Simulation summary

With r2SCAN, we obtain for a Zn atom (bonded to 6 O; 2.58 Å from the defect) at interstitial H (charge +1; as a hydroxyl; nearest metals Zn at 2.3 Å, Zn at 2.3 Å, Zn at 2.6 Å, Zn at 2.6 Å and In at 2.8 Å) in amorphous form of InGaZnO4 (remark: not checked against measurements; a learned potential made the glass; without the cell's charged background, about 0.2 eV higher per unit of positive charge; with the core hole its sign may differ) an initial-state Zn 1s core-level shift (CLS) from the mean Zn binding energy in the defect-free film of 0.06 eV and a Zn 1s BE shift (initial state only, same atom, defective minus pristine) of 0.18 eV. Calculations on the prereaction complex for the insertion GaF3(g) + SiF2(g) → Ga(SiF3)F2(g) (spin multiplicity 1) with ωB97M-V//ωB97X-D3(BJ) (remark: not checked against measurements) yield a H(298 K) − ΣH(free reactants, 298 K) of -100.8 kJ/mol. Calculations on the reaction IrO(Cp)* → Ir(Cp)* + O* on Ir(211) with r2SCAN+rVV10//rev-vdW-DF2 (remark: the same calculation in rev-vdW-DF2 missed its lab check) yield an activation energy (Ea) relative to the adsorbed reactant state of 0.39 eV. Calculations on the reaction Ru(C6H6)(chd)* → Ru(C6H6)* + chd* on Ru(0001) precovered with 1.3 chd per nm² (1.59 nm² cell, chd: 1,3-cyclohexadiene) with optB88-vdW//rev-vdW-DF2 (remark: the same calculation in rev-vdW-DF2 missed its lab check on clean surfaces' barriers; the search may have missed a lower arrangement of the layer; only an estimate, as no saddle converged) yield an activation energy (Ea) relative to the adsorbed reactant state of 3.21 eV and a transition-state energy relative to the gas-phase reactant of 1.97 eV. Calculations on the reaction Al(CH3)2BrCl* → Al(CH3)BrCl* + CH3* on Al-terminated Al3Ti(110) with harmonic transition-state theory on r2SCAN+rVV10//rev-vdW-DF2 (remark: the same calculation in rev-vdW-DF2 missed its lab check on barriers) yield a lg(k_fwd/s⁻¹) at 200 °C of 2.0, a lg(k_fwd/s⁻¹) at 300 °C of 3.7, a lg(k_fwd/s⁻¹) at 400 °C of 4.9 and a log10 kb (s⁻¹ per site, unit coverages) at 300 °C of -0.3. Calculations on an O vacancy near the interface of Si4O5N2 on Si(001) (0.3 Å into the amorphous Si4O5N2 from interface 1, total charge 0, reaction: Si-Si + H2 → Si-H + H-Si) with HISS (remark: one path at one site in one model; not checked against measurements) yield an energy barrier from the initial state to the transition state of 1.50 eV, an activation energy for the reverse reaction, Ea,r of 2.54 eV and a reaction energy, ΔE of -1.05 eV. Calculations on wurtzite-structure AlN with 41.7% of its cation sites occupied by Sc (Al28Sc20N48 SQS (one configuration), (0001) film strained biaxially by +3%, homogeneous +P to -P or reverse switching through the layered hexagonal structure) with HSE06 on r2SCAN+rVV10 geometries (remark: not checked against measurements) yield a switching barrier Eb of 29.9 meV per formula unit. With PBEsol ΔSCF on r2SCAN+rVV10 geometries, we obtain for a Cl atom (in C2H5Cl2HfO2; bonded to Hf; one of 2 alike) of the adsorbed product of the step O-HfCl3* + glycol → O-HfCl2(OCH2CH2OH)* + HCl (earlier: HfCl4 binds at O-H and loses Cl as HCl) on low-cristobalite SiO2 (101) facet terminated by single silanols at 4.9/nm² (0.61 nm⁻² coverage) (remark: not checked against measurements; the product may have lower forms) a ΔEB(Cl 2p3/2) relative to Hf-bonded Cl in HfCl4 gas of -1.52 eV. Calculations on CH3C(CH)C(CH2)CH2 surface species on a RuAl(100) slab with aluminum termination with r2SCAN+rVV10//rev-vdW-DF2 (remark: the same calculation in rev-vdW-DF2 missed its lab check) yield a ΔE_form (ref. CH4(g) and H2(g)) of 5.95 eV. Calculations on Al(CH3CH(CH3)O) adsorbed on Al-terminated γ-TiAl(110) with rev-vdW-DF2 yield a closest Al(ads)–Ti(surf) contact of 2.55 Å, a nearest-neighbor distance from adsorbate Al to surface Al of 2.84 Å, a d(C–C) in the adsorbate of 1.52 Å, an Al–O bond distance in the adsorbate of 1.70 Å and a C–O bond distance in the adsorbate of 1.42 Å. With ωB97M-V//ωB97X-D3(BJ), we obtain for the gas-phase ion-pair formation e⁻ + (SiMe2OMe)2O → CH3OSi(CH3)2OSi(CH3)2OCH2⁺ (rearranged) + H⁻ + e⁻ (parent molecule: 1,3-dimethoxytetramethyldisiloxane) (remark: not checked against measurements) a thermodynamic energy threshold E_thr at 0 K of 8.97 eV. With r2SCAN+rVV10, we obtain for a 3-atom Ag cluster on bare monoclinic HfO2(-111) (lowest flat-lying form) a shortest Ag-Ag distance in the cluster of 2.67 Å, a distance to the nearest surface O atom of 2.33 Å, a Q_Bader of the cluster of 0.11 e, a net Hirshfeld spin moment of the cluster of 0.5 μ_B and an adhesion energy from a single-point free-cluster reference at the supported geometry (positive if bound) of 2.56 eV. With HSE06 (partly with r2SCAN force constants) + T-matrix and Boltzmann transport, we obtain for a substitutional scandium impurity at the aluminum site (Sc(Al)) in alpha-aluminum(III) oxide (direction-averaged, at a neutral defect density of 1e20 cm^-3) (remark: the same calculation in r2SCAN missed its lab check) a κL (300 K, defect mass perturbation only) of 36.0 W/(m·K) and a lattice thermal conductivity κL at 300 K including only the force-constant perturbation of the defect of 34.4 W/(m·K). With r2SCAN, we obtain for a substitutional molybdenum impurity at the aluminum site (Mo(Al)) in yttrium aluminum garnet (Y3Al5O12) (lattice site of multiplicity 16 and Wyckoff letter a, bonded to 6 O, bond lengths averaging 1.92 Å) a QTAIM charge of the Mo atom with the defect in the +3 charge state of 2.96 e, a QTAIM charge of the Mo atom with the defect in the +2 charge state of 2.67 e, a QTAIM charge of the Mo atom with the defect in the +1 charge state of 2.33 e and a QTAIM charge of the Mo atom with the defect in the 0 charge state of 1.90 e. Calculations on isolated Pt atom on defective free-standing ML 1T-ZrS2 (one V_S, upper S sublayer) with rev-vdW-DF2 on r2SCAN+rVV10 geometries (remark: the same calculation in r2SCAN+rVV10 missed its lab check) yield a binding energy at the global-minimum site with respect to the free atom, positive if bound of 6.63 eV, a saddle-point energy for passing through, measured from the free-atom limit of -4.19 eV, a ΔE_min (ref. adatom on pristine sheet) of -1.67 eV and a transition-state energy of through-layer migration, adatom on the pristine layer as reference of 0.76 eV. Calculations on a substitutional aluminum impurity at the lanthanum site neighboring a substitutional fluorine impurity at the oxygen site (Al(La)–F(O)) in A-lanthanum sesquioxide (charge-state-specific ground-state geometry) with DD-r2SCAN (remark: not checked against measurements) yield a relaxation volume in charge state 0 of -2.7 Å³. Calculations on the reaction Ti(Cp)* → Ti(cyclo[CCHCHCHCH])* + H* on Si-terminated TiSi(210) (axes b < c < a) with rev-vdW-DF2 (remark: the barrier may be too low, as DFT didn't follow the whole path) yield a TS C···H distance (bond cleavage) of 1.68 Å, an absolute value of the transition-state imaginary frequency, frozen slab of 569 cm⁻¹, a net Bader charge on the adsorbate in the activated complex of -0.04 e and a zero-point energy contribution to the forward activation barrier of -0.16 eV. Calculations on atomic Cl adsorbed on bare tetragonal SrTiO3(001), SrO-ended (adsorbate density 0.83 nm^-2) with ωB97M-V//r2SCAN+rVV10 (remark: not checked against measurements; the real surface's reconstruction is left out) yield an energy of adsorption, negative when adsorption is favorable of -2.07 eV and an adsorption energy with respect to 1/2 Cl2(g) of -0.82 eV. With r2SCAN on HSE06 geometries, we obtain for a substitutional copper impurity at the silicon site (Cu(Si)) in zincblende Si0.5Ge0.5 (F-43m, No. 216) (an ordered alloy, charge -2, spin 1/2, about Cs symmetry, nucleus: Cu with 4 Ge at 2.32 to 2.36 Å, part of the defect, 2.36 Å from the atom with the most spin) (remark: not checked against measurements) a nuclear quadrupole coupling constant e²qQ/h of ⁶³Cu of -39.9 MHz. Calculations on the etch step (*Si)GeH3 → *SiH + GeH2(g) (GeH2 leaving) on Si(111), with one H on each top Si atom (1.15 nm² cell) with r2SCAN+rVV10 yield a ZPVE correction to the reaction energy to the isolated products of -0.13 eV. Calculations on the gas-phase dissociation ZrOF⁻ → ZrF + O⁻ with ωB97M-V//ωB97X-D3(BJ) (remark: not checked against measurements; a ground state's spin is unsure) yield a ΔE_diss(0 K) of 7.53 eV. Calculations on an adlayer of dmap on Ni-terminated δ-Ni2Si(100) (axes b < a < c) (1.05 nm² cell, dmap: 1-dimethylamino-2-propoxide) with rev-vdW-DF2 (remark: not checked against measurements; a forced packing, past saturation) yield an average formation energy ΔE_form per adsorbed species at 4.8 adsorbates/nm², with gaseous CH4, H2O, NH3 and H2 as references of 4.18 eV. Calculations on the gas-phase reaction CH3CH2OH + SiF(OSiH3)3 → HF + Si(OSiH3)3(OCH2CH3) (second reactant: a molecular model of a fluoride; surface modeled: silica) with ωB97M-V//ωB97X-D3(BJ) (remark: not checked against measurements) yield an enthalpy of the singlet transition state relative to the separated reactants at 298 K of 70.5 kJ/mol. Calculations on a substitutional gold impurity at the carbon site (Au(C)) in 3C-carborundum (N_defect = 1e20 cm^-3, charge state +3, free-carrier scattering omitted) with HSE06 (partly with r2SCAN force constants) + T-matrix and Boltzmann transport (remark: the same calculation in r2SCAN missed its lab check on dopants that give free carriers; the defect's scattering is probably a little low; from a small supercell, whose images affect the defect strongly) yield a reduction in lattice thermal conductivity at 300 K of 70 % and a 1/κ_defective − 1/κ_pristine at 300 K of 4.3 m K/kW. With RPBE, we obtain for epitaxial Os strained to the in-plane lattice of Rh(110) (remark: the same calculation in r2SCAN+rVV10 missed its lab check on wetting) a ΔE per atom for adding monolayer 1 from unstrained bulk metal (< 0 for wetting) of 0.80 eV, a layer 2 addition energy per atom, relative to the equilibrium bulk metal of -0.02 eV, a layer 3 addition energy per atom, relative to the equilibrium bulk metal of 0.23 eV, a surface energy change Δγ at 1 ML, with the film metal referenced to its bulk of 1.23 J/m2, a −E_ads per atom for the first monolayer, relative to free atoms (positive = bound) of 6.79 eV and a subsurface burial energy of the first monolayer, per atom (negative if burial is favored) of -0.69 eV. Calculations on the gas-phase reaction SnCl3(OSiH3) → SnCl2(OSiH3) + Cl with a collision-limit estimate on PBE0-D3(BJ) (remark: not checked against measurements) yield a log10 k∞ (s⁻¹), upper bound, 200 °C of -20.9, a log10 k∞ (s⁻¹), upper bound, 300 °C of -14.3 and a log10 k∞ (s⁻¹), upper bound, 400 °C of -9.6. Calculations on adsorbed Cl2 on β-Ga2O3(010) after fluorination to 2.9 terminal plus 8.7 bridging F per nm² (adsorbed without dissociation, 0.73/nm²) with r2SCAN+rVV10 (remark: not checked against measurements; the surface is metastable, as it has a lower form) yield an energy of adsorption, negative when adsorption is favorable of -0.67 eV. Calculations on gaseous InH2(PH3)⁻ (singlet, anion of: dihydrido(phosphine)indium) with ωB97X-D3(BJ) yield a zero-point energy of 0.943 eV, a lowest harmonic vibrational frequency of 95 cm⁻¹ and a largest harmonic wavenumber of 2472 cm⁻¹. With rev-vdW-DF2, we obtain for CH3CCHCCH* on Al/Co-terminated CoAl(110) a total net Bader charge summed over the adsorbate atoms of -1.64 e, a Δφ on adsorption at 0.91 nm² per adsorbate of -0.66 eV and a highest harmonic wavenumber of the adsorbate of 2994 cm⁻¹. Calculations on an N vacancy near the interface of Al2O3 on Al0.25Ga0.75N(0001) (6.1 Å into the Al0.25Ga0.75N from interface 2, the N face, (000-1), of Al0.25Ga0.75N against Al2O3, at a site bonded to 1 Al + 3 Ga, Fermi level at the VBM of Al0.25Ga0.75N, against N2 molecules) with HISS (remark: one site in one model; not checked against measurements) yield a ΔEf, charge state +3 of -0.73 eV, a ΔEf, charge state +2 of 0.29 eV, a ΔEf, charge state +1 of 1.26 eV, a ΔEf, charge state 0 of 5.11 eV and a ΔEf, charge state -1 of 9.18 eV. With ωB97M-V/SMD//B3LYP-D4 with 12 explicit outer waters, we obtain for the conversion of [RuO(OH)4] to [RuO2F(OH)(H2O)] in water with uptake of HF and release of H2O (remark: not checked against measurements, and ωB97M-V/SMD's mean absolute error on binding constants is 1.8 log units; a structure keeps a stray imaginary mode) a logarithmic equilibrium constant log K at 25 °C of -0.1 and a ΔG° of reaction at 25 °C of 0.5 kJ/mol. Calculations on one Ne atom on free-standing pristine monolayer 1H-MoSe2 with rev-vdW-DF2 on r2SCAN+rVV10 geometries (remark: r2SCAN+rVV10 missed its lab check on the few such cases measured) yield a physisorption energy (negative if bound) of -0.034 eV and an E_ads at the in-pore minimum (free-gas reference, negative if exothermic) of 6.65 eV.